Calculated properties

According to MACE-MPA-0 (machine-learned potential), the potassium barium silver bromide KBa2AgBr6 (R3) has a lowest optical phonon frequency at Γ (imaginary shown as negative) of 35.96 cm⁻¹.
According to r²SCAN, the silver iron iodide AgFeI4 (I-4) (remark: not the ground state) has a lowest optical phonon frequency at Γ (imaginary shown as negative) of 28.50 cm⁻¹.
According to r²SCAN, the hafnium titanium tin carbide HfTi3Sn2C6 (P3m1) has a lowest optical phonon frequency at Γ (imaginary shown as negative) of 51.29 cm⁻¹, an average lattice thermal conductivity at 300 K of 49.36 W/mK, a κL (⊥ c, 300 K) of 65.08 W/mK and an average κL at 300 K (isotopically pure) of 58.42 W/mK.
At the PET-MAD-S 1.6 (machine-learned potential) level, the tantalum tungsten nitride TaW2N3 (Cm) shows a lowest optical phonon frequency at Γ (imaginary shown as negative) of 126.0 cm⁻¹.
According to GFN1-xTB (tight binding), Al2As2InP (I-4m2) has a lowest optical phonon frequency at Γ (imaginary shown as negative) of 24.91 cm⁻¹.
According to r²SCAN, Y4AsP2Se (P2/m) (-0.75% biaxial strain in the (001) plane) has a lowest optical phonon frequency at Γ (imaginary shown as negative) of 104.7 cm⁻¹.
According to GGA-PBEsol, AsB2K6P3 (P1) has a lowest optical phonon frequency at Γ (imaginary shown as negative) of 64.29 cm⁻¹, a mean electronic dielectric constant ε∞ of 4.569 and a static refractive index n(0) averaged over directions of 2.138.
At the PET-OMat-S (machine-learned potential) level, the titanium copper germanide Ti2CuGe (P4/mmm) shows a lowest optical phonon frequency at Γ (imaginary shown as negative) of 121.6 cm⁻¹.
At the SevenNet-0 (machine-learned potential) level, Ti4In3 intermetallic (P6/mmm) shows a lowest optical phonon frequency at Γ (imaginary shown as negative) of 59.54 cm⁻¹.
At the HSE06+D3 level, FIrS (P3m1) shows a lowest optical phonon frequency at Γ (imaginary shown as negative) of 252.8 cm⁻¹.
At the DFT-LDA level, Cu2Se2SiTe2Zn (Fmm2) shows a lowest optical phonon frequency at Γ (imaginary shown as negative) of 53.25 cm⁻¹.
At the DFT-LDA level, PbSnSSe (Cm) shows a lowest optical phonon frequency at Γ (imaginary shown as negative) of 36.86 cm⁻¹.